{"compound": "reaction Mo(PhEt)2* → Mo(cyclo[C(CHCH3)CHCHCHCHCH])(PhEt)* + H* on Mo(110) precovered with 9.1 O per nm²", "system": "1.75 nm² cell, PhEt: ethylbenzene", "method": "rev-vdW-DF2", "remark": "this method missed its lab check on clean surfaces' barriers", "reverse activation barrier from the separately adsorbed products [eV]": 2.43}
{"compound": "gas-phase dissociation HfCl3(OtBu)⁻ → HfCl2(OtBu) + Cl⁻", "method": "ωB97M-V//ωB97X-D3(BJ)", "remark": "not checked against measurements", "dissociation energy at 0 K [eV]": 2.35}
{"compound": "wz-Al0.67Sc0.33N with Ti and compensating vacancies on 12.5% and 4.17% of the cation lattice sites, respectively", "system": "stress-free, one quasi-random Al24Sc16Ti6N48 cell", "method": "DFT (r2SCAN)", "static permittivity perpendicular to c (at fixed strain)": 10.75, "static permittivity along c (at fixed strain)": 20.10}
{"compound": "amorphous HfO2 surface bearing 6.7 OH groups per nm²", "system": "reaction Hf(NMe2)4 → HfC8H24N4(H)* (in which the surface's O-H bond parts, with what it took from the surface in brackets; Hf(NMe2)4 = tetrakis(dimethylamido)hafnium) at a full inhibitor layer of hexanethiol (bound by HexSH + OH* → C6H13S* + H2O; 4.2 per nm²), 1.19 nm² cell, gas at 10 Pa", "method": "transition-state theory on optB88-vdW//r2SCAN+rVV10", "remark": "not checked against measurements; one patch of a glass that a learned potential made; with estimated vibrations", "Arrhenius activation energy of the reaction from the adsorbed state (250 °C) [eV]": 1.87, "log10 of the rate constant of the reaction from the adsorbed state in s⁻¹ (250 °C)": -10.8, "log10 of the forward rate per site in s⁻¹, ignoring the reverse reaction (250 °C)": -17.1}